First-principles data

At the PBE+D3(BJ) level, WSSe in P6̄m2 (biaxially strained by +2% in the (0001) plane) shows a strain normal to the (0001) plane of -0.682 %.

According to DFT (PBE), Cs₂Al₂SO₃ in R3̄m (biaxially strained by +1.5% in the (0001) plane) has a strain normal to the (0001) plane of -0.814 %.

According to DFT (PBE), Sr₂NCl in R3̄m (biaxially strained by -1.5% in the (0001) plane) has a strain normal to the (0001) plane of 0.862 %.

According to DFT (PBEsol), Mg₂AsCl in P3m1 (biaxially strained by -1.2% in the (0001) plane) has a strain normal to the (0001) plane of 0.639 %.

According to rev-vdW-DF2, h-BN in P6₃/mmc (biaxially strained by -1.5% in the (0001) plane) has a strain normal to the (0001) plane of -0.242 %.

At the PBE+D3(BJ) level, laitakarite (Bi₄Se₃) (biaxially strained by -0.8% in the (0001) plane) shows a strain normal to the (0001) plane of 0.993 %.

At the DFT (PBEsol) level, TaNb3Co8 in R3m (+3% biaxial strain in the (0001) plane) shows a strain normal to the (0001) plane of -1.927 %.

According to DFT (PBE), PbSiGe₂ in P3m1 (biaxially strained by +1.5% in the (0001) plane) has a strain normal to the (0001) plane of -0.756 %.

According to DFT (PBE), CrTiHfN₃ in P3m1 (biaxially strained by -2% in the (0001) plane) has a strain normal to the (0001) plane of 1.728 %.

At the DFT (PBEsol) level, Ge3Si in R3m (-0.75% biaxial strain in the (0001) plane) shows a strain normal to the (0001) plane of 0.295 %.

At the DFT (PBEsol) level, MnS in R3̄m (biaxially strained by -1.2% in the (0001) plane) shows a strain normal to the (0001) plane of 1.145 %.

At the PBE+D3(BJ) level, TiSnS₃Se in P3m1 (biaxially strained by -4.5% in the (0001) plane) shows a strain normal to the (0001) plane of 2.787 %.

At the DFT (PBE) level, MgZn7S8 in P3m1 (+1% biaxial strain in the (0001) plane) shows a strain normal to the (0001) plane of -0.641 %.

According to DFT (PBEsol), Cd₂Zn₂S₃Se in P3m1 (biaxially strained by -3% in the (0001) plane) has a strain normal to the (0001) plane of 2.312 %.

At the PBE+D3(BJ) level, ordered HfS₁.₂Se₀.₈ in P3m1 (biaxially strained by -1% in the (0001) plane) shows a strain normal to the (0001) plane of 0.407 %.

At the DFT (PBEsol) level, PdAu in R3̄m (biaxially strained by +0.5% in the (0001) plane) shows a strain normal to the (0001) plane of -0.529 %.

At the DFT (PBEsol) level, ordered Ta₀.₅Nb₀.₅Co₂ in P6̄m2 (biaxially strained by +2% in the (0001) plane) shows a strain normal to the (0001) plane of -1.529 %.

At the DFT (r2SCAN) level, ordered Al₀.₂Sc₀.₈N in R3̄m (biaxially strained by -1% in the (0001) plane) shows a strain normal to the (0001) plane of 0.387 %.

According to DFT (PBEsol), Ga4Al2N3P3 in P3m1 (-1% biaxial strain in the (0001) plane) has a strain normal to the (0001) plane of 0.522 %.

At the rev-vdW-DF2 level, Ta2W2Se5Te3 in P3m1 (+3% biaxial strain in the (0001) plane) shows a strain normal to the (0001) plane of -1.315 %.

At the DFT (PBEsol) level, MoP in P6₃/mmc (biaxially strained by +3% in the (0001) plane) shows a strain normal to the (0001) plane of -1.958 %.

At the DFT (PBE) level, SnGe5Si2 in R3m (-1.5% biaxial strain in the (0001) plane) shows a strain normal to the (0001) plane of 0.670 %.

At the DFT (PBE) level, 4H-SiC in P63mc (-1% biaxial strain in the (0001) plane) shows a strain normal to the (0001) plane of 0.193 %.

At the rev-vdW-DF2 level, ordered W₀.₅Mo₀.₅Te₂ in P6̄m2 (biaxially strained by +1% in the (0001) plane) shows a strain normal to the (0001) plane of -0.530 %.

At the DFT (PBEsol) level, ZrNbCN in R3m (-1% biaxial strain in the (0001) plane) shows a strain normal to the (0001) plane of 0.760 %.

At the DFT (PBE) level, MnO in R3̄m (biaxially strained by -1% in the (0001) plane) shows a strain normal to the (0001) plane of 1.053 %.

At the DFT (PBEsol) level, ordered Sc₀.₆Al₀.₄N in R3̄m (biaxially strained by -3% in the (0001) plane) shows a strain normal to the (0001) plane of 1.185 %.

According to DFT (PBEsol), Sn₂Si₃C₄Ge in R3m (biaxially strained by +0.5% in the (0001) plane) has a strain normal to the (0001) plane of -0.183 %.

At the DFT (PBEsol) level, α-Ta₂C (biaxially strained by -1% in the (0001) plane) shows a strain normal to the (0001) plane of 0.596 %.

At the DFT (r2SCAN) level, WMo2 in P-3m1 (+1% biaxial strain in the (0001) plane) shows a strain normal to the (0001) plane of -0.831 %.

According to PBE+D3(BJ), 2H-WSe₂ (biaxially strained by +2% in the (0001) plane) has a strain normal to the (0001) plane of -0.744 %.

At the DFT (PBE) level, GaAl₅PAs₅ in P3m1 (biaxially strained by -2.25% in the (0001) plane) shows a strain normal to the (0001) plane of 2.042 %.